1. H-passivated GaN(000-1), reaction Zn(C2H5)2(g) + H* → ZnC2H5* + C2H6(g) (exchange with a surface group; the molecule's C atom bonds to the surface group's H atom, and the rest of the molecule stays on the surface) at a surface N atom, H-covered to 0.75 monolayer, 1.05 nm² periodic surface cell: transition-state theory on rev-vdW-DF2//r²SCAN+rVV10 (remark: not checked against measurements) log rate (base 10, s⁻¹ per free site) with the gas at 1 Torr as the initial state, at 700 °C 0.0, log rate (base 10, s⁻¹ per free site) with the gas at 1 Torr as the initial state, at 900 °C 0.1, log rate (base 10, s⁻¹ per free site) with the gas at 1 Torr as the initial state, at 1100 °C 0.2, log10 k (s⁻¹) for barrier crossing from the adsorbed state, 700 °C 7.5, log10 k (s⁻¹) for barrier crossing from the adsorbed state, 900 °C 8.4, log10 k (s⁻¹) for barrier crossing from the adsorbed state, 1100 °C 9.0
2. tetragonal (P42/nmc) Hf0.75Zr0.25O2 with Al on 6.25% of the cation sites and compensating vacancies on 1.56% of the O sites, stress-free, one quasi-random Hf23Zr7Al2O63 cell: r2SCAN (remark: the same calculation in r2SCAN+rVV10 missed its lab check; the tetragonal cell is distorted, and is tetragonal only on average) energy difference from the polar Pca2_1 phase, E − E(Pca2_1) 23.7 meV per formula unit
3. CH3N adsorbed on Al/Ru-terminated RuAl(110): rev-vdW-DF2 q<sub>Bader</sub>(ads) -0.92 e, ΔΦ (after minus before adsorption) at one adsorbate per 1.01 nm² -0.32 eV, highest adsorbate normal-mode frequency (harmonic approximation) 2967 cm⁻¹
4. In3AlAs4 (P-43m), Ag on In's site, an ordered alloy, with the pure elements as reservoirs: HSE06 (remark: not checked against measurements) defect formation enthalpy with the Fermi energy at midgap 2.29 eV, most stable charge state with the Fermi level at midgap -1 e, charge-state 0 formation energy (E<sub>F</sub> at the VB maximum) 2.45 eV, charge-state -1 formation energy (E<sub>F</sub> at the VB maximum) 2.80 eV, charge-state -2 formation energy (E<sub>F</sub> at the VB maximum) 3.56 eV